Computed values

K4OBr2 (space group I4/mmm) | HSE06 | highest vibration at Γ, without the longitudinal shift, in HSE06: 285 cm⁻¹ | scattering efficiency of the strongest Raman line above 50 cm⁻¹ in HSE06: 36.5 10⁻⁹ per cm and steradian | scattering efficiency of all the Raman lines above 50 cm⁻¹, longitudinal ones aside, in HSE06: 37.7 10⁻⁹ per cm and steradian | share of the strongest Raman line in the spectrum's area, in HSE06: 97 % | frequency of the strongest Raman line in HSE06: 158 cm⁻¹
KZnScTe3 (space group Cmcm) | HSE06 | highest vibration at Γ, without the longitudinal shift, in HSE06: 243 cm⁻¹ | scattering efficiency of the strongest Raman line above 50 cm⁻¹ in HSE06: 853.8 10⁻⁹ per cm and steradian | scattering efficiency of all the Raman lines above 50 cm⁻¹, longitudinal ones aside, in HSE06: 2084.8 10⁻⁹ per cm and steradian | share of the strongest Raman line in the spectrum's area, in HSE06: 41 %
SiSe (space group Cmc2_1) | HSE06+D3 | highest vibration at Γ, without the longitudinal shift, in HSE06: 559 cm⁻¹ | share of the strongest infrared line in the strength of all, in HSE06: 81 % | strength of the strongest infrared line in HSE06: 241 km/mol per formula unit | strength per volume of all the infrared lines in HSE06: 6.41 km/mol per Å³ | frequency of the strongest infrared line in HSE06: 381 cm⁻¹
K2Sb4S7 (space group C2/c) | HSE06 | highest vibration at Γ, without the longitudinal shift, in HSE06: 353 cm⁻¹ | scattering efficiency of the strongest Raman line between 150 and 450 cm⁻¹ in HSE06: 1427.2 10⁻⁹ per cm and steradian | scattering efficiency of all the Raman lines between 150 and 450 cm⁻¹, longitudinal ones aside, in HSE06: 3832.7 10⁻⁹ per cm and steradian | share of the strongest Raman line between 150 and 450 cm⁻¹ in the spectrum's area, in HSE06: 17 % | strongest Raman line between 150 and 450 cm⁻¹ in HSE06: 340 cm⁻¹